Calculated properties

RuRh8 (I4/mmm), -1% biaxial strain parallel to (001) by DFT-PBEsol → DOS near EF (about ±0.2 eV) 1.087 states/eV per atom, energy relative to the unstrained structure 4.705 meV/atom, ⟨σ∥⟩ (tension positive) -5.403 GPa
CdRhBr6 (R-3) by MS0 → DOS near EF (about ±0.2 eV) 0.829 states/eV per atom
In2Cu2BiSb (P-4m2), at 1 GPa by MS-B86bl (remark: doubtful: the k-mesh, or the interpolation on it, may be too coarse) → DOS near EF (about ±0.2 eV) 0.498 states/eV per atom
Ir5Pd (P4/mmm) by DFT (r2SCAN) → DOS near EF (about ±0.2 eV) 1.038 states/eV per atom
L12 Au3Cu by LAK (remark: doubtful) → DOS near EF (about ±0.2 eV) 0.315 states/eV per atom
RuCoAg2Al6 (P3m1), -3.6% biaxial strain in the (10-10) plane by r²SCAN+rVV10+SOC → DOS near EF (about ±0.2 eV) 0.338 states/eV per atom, energy relative to the unstrained structure 34.63 meV/atom, ⟨σ∥⟩ (tension positive) -10.13 GPa
YMnRuGe2 (I-4m2) by DFT-PBEsol → DOS near EF (about ±0.2 eV) 0.326 states/eV per atom, spin polarisation in the vicinity of the Fermi level 23.67 %, maximum local spin moment 2.708 μB
PtPdNi2SiGe3 (Pm), -2.4% uniaxial strain along [001] by DFT-PBEsol → DOS near EF (about ±0.2 eV) 0.301 states/eV per atom, energy relative to the unstrained structure 3.522 meV/atom, σ_uniaxial (tensile > 0) -3.215 GPa
PdCo2PtSn2 (P3m1) by PBEsol+SOC → DOS near EF (about ±0.2 eV) 0.791 states/eV per atom, maximum local spin moment 1.236 μB, maximum on-site orbital magnetic moment (absolute value) 0.079 μB
InGeP (P63mc), -4.5% biaxial strain in the (11-20) plane, other dimensions held by DFT-PBEsol → DOS near EF (about ±0.2 eV) 0.408 states/eV per atom, ⟨σ∥⟩ (tension positive) -5.924 GPa
CoNiCuAl2 (P3m1) by WC → DOS near EF (about ±0.2 eV) 0.566 states/eV per atom
ordered CGe0.5Si0.5 (R3m), P = 8 GPa by r²SCAN+rVV10 → DOS near EF (about ±0.2 eV) 0.236 states/eV per atom
Li3BiSe4 (I4/mmm) by optB88-vdW → DOS near EF (about ±0.2 eV) 0.885 states/eV per atom
HfTiCu (P4/nmm), +0.75% biaxial strain parallel to (110) by DFT (r2SCAN) → DOS near EF (about ±0.2 eV) 0.493 states/eV per atom, energy relative to the unstrained structure 1.006 meV/atom, ⟨σ∥⟩ (tension positive) 1.411 GPa
Au6GaBi (Pmm2) by LDA (VWN) → DOS near EF (about ±0.2 eV) 0.306 states/eV per atom
AuInSn (P4mm), P = 4 GPa by DFT-PBEsol (remark: doubtful: the k-mesh, or the interpolation on it, may be too coarse) → DOS near EF (about ±0.2 eV) 0.452 states/eV per atom